Simulation summary

At the RPBE//r2SCAN+rVV10 level, the etch step (*Si)3Si• + ClF3(g) → (*Si)3SiF + ClF2(g) (the dangling bond taking F from ClF3) on Si(111), with one H on each top Si atom (1.15 nm² cell) (remark: not checked against measurements; includes a rearrangement after desorption; other bonds change too) shows a desorption energy of the gas-phase product of -0.81 eV.
According to HSE06-D3(BJ)//r2SCAN+rVV10, the etch step (*O)3Si(CH3) + HF(g) + NH3(g) → (*O)2SiF(CH3) + *OH + NH3(g) (HF breaking the Si-O back bond, with NH3 as the proton's relay) on amorphous SiO2 with 4.1 Si-CH3 per nm² (at the Si that starts bonded to O at 1.61, O at 1.64, O at 1.66 and C at 1.84 Å, whose 1.66 Å bond breaks, 1.45 nm² cell) (remark: not checked against measurements; a better way to the gas may need less; may include the release of crowding strain; one patch of a glass that a learned potential made; one site of one small amorphous model) has a desorption energy of the gas-phase product of 0.77 eV.
At the HSE06-D3(BJ)//r2SCAN+rVV10 level, the etch step *Hf + *OH + HF(g) → *Hf-F + H2O(g) (HF turning OH into H2O) on hydroxylated m-HfO2(-111) with 2.3 terminal OH and 2.3 μ-OH per nm² (1.31 nm² supercell) (remark: not checked against measurements; a better way to the gas may need less) shows an E_des of the gaseous product of 1.10 eV.
According to HSE06-D3(BJ)//r2SCAN+rVV10 with a ωB97M-V cluster correction, the etch step (*Ge)2(*SiH)GeH + Br(g) → (*Ge)2(*SiH)Ge• + HBr(g) (Br• taking H) on Si0.5Ge0.5(100)-(2×1), with one H on each dimer atom (1.22 nm² cell) (remark: not checked against measurements; one random arrangement of the alloy) has a desorption energy of the gas-phase product of 0.19 eV.
At the rev-vdW-DF2//r2SCAN+rVV10 level, the reaction Mo(NMe2)3* + H2 → MoH(NMe2)2* + HNMe2 on amorphous Al2O3 surface with 7.2 OH groups per nm² after tetrakis(dimethylamido)molybdenum reacts with O-H* to form O-Mo(NMe2)3* and release dimethylamine (surface cell area 1.11 nm²) (remark: not checked against measurements; one patch of a glass that a learned potential made; the path was followed in a higher electronic state; the precursor's own reaction is doubtful; the slab has a lower form) shows a by-product desorption energy of 1.41 eV.